When Sr5NbN5 in Pbcm, orthorhombic is calculated with r2SCAN shifted to the HSE06 gap, the calculated absorption onset energy minus bandgap is 0.46 eV, the photon energy at which the direct absorption coefficient reaches 10 μm⁻¹ is 3.16 eV, the optical absorption coefficient for vertical transitions at a wavelength of 589 nm is 0.00 per μm and the photovoltaic efficiency limit of a 0.5 μm film from direct optical transitions is 11.7 %. We ran r2SCAN shifted to the HSE06 gap on Mg3IrO6 in R-3 and found that its calculated absorption onset energy minus bandgap is 0.15 eV, its photon energy at which the direct absorption coefficient reaches 10 μm⁻¹ is 2.25 eV, its optical absorption coefficient for vertical transitions at a wavelength of 589 nm is 1.5 per μm and its photovoltaic efficiency limit of a 0.5 μm film from direct optical transitions is 19.8 %. We ran r2SCAN+rVV10 shifted to the HSE06 gap on Na2DyTmSe4 in P2/m, monoclinic (remark: 4f levels left out) and found that its calculated absorption onset energy minus bandgap is 0.98 eV, its photon energy at which the direct absorption coefficient reaches 10 μm⁻¹ is 3.70 eV, its optical absorption coefficient for vertical transitions at a wavelength of 589 nm is 0.00 per μm and its photovoltaic efficiency limit of a 0.5 μm film from direct optical transitions is 0.9 %. We ran r2SCAN shifted to the HSE06 gap on Ba3Cr2S6 in R-3c, rhombohedral and found that its calculated absorption onset energy minus bandgap is 0.20 eV, its photon energy at which the direct absorption coefficient reaches 10 μm⁻¹ is 2.47 eV, its optical absorption coefficient for vertical transitions at a wavelength of 589 nm is 0.00 per μm and its photovoltaic efficiency limit of a 0.5 μm film from direct optical transitions is 15.6 %. We ran r2SCAN+rVV10 shifted to the HSE06 gap on KNaCeSe3 in P21/m and found that its calculated absorption onset energy minus bandgap is 0.29 eV, its photon energy at which the direct absorption coefficient reaches 10 μm⁻¹ is 2.21 eV, its optical absorption coefficient for vertical transitions at a wavelength of 589 nm is 5.5 per μm and its photovoltaic efficiency limit of a 0.5 μm film from direct optical transitions is 20.4 %. We ran r2SCAN+rVV10 shifted to the HSE06 gap on FrMg4P3 in P4/mmm, tetragonal and found that its calculated absorption onset energy minus bandgap is 0.91 eV, its photon energy at which the direct absorption coefficient reaches 10 μm⁻¹ is 3.39 eV, its optical absorption coefficient for vertical transitions at a wavelength of 589 nm is 0.014 per μm and its photovoltaic efficiency limit of a 0.5 μm film from direct optical transitions is 9.1 %. We ran r2SCAN+rVV10 shifted to the HSE06 gap on BaSrMnSe3 in Cmcm, orthorhombic and found that its calculated absorption onset energy minus bandgap is 0.52 eV, its photon energy at which the direct absorption coefficient reaches 10 μm⁻¹ is 3.37 eV, its optical absorption coefficient for vertical transitions at a wavelength of 589 nm is 0.00 per μm and its photovoltaic efficiency limit of a 0.5 μm film from direct optical transitions is 3.3 %. We ran r2SCAN+rVV10 shifted to the HSE06 gap on RbAsBr4 in Cmcm, orthorhombic and found that its calculated absorption onset energy minus bandgap is 0.06 eV, its photon energy at which the direct absorption coefficient reaches 10 μm⁻¹ is 1.11 eV, its optical absorption coefficient for vertical transitions at a wavelength of 589 nm is 21 per μm and its photovoltaic efficiency limit of a 0.5 μm film from direct optical transitions is 30.9 %.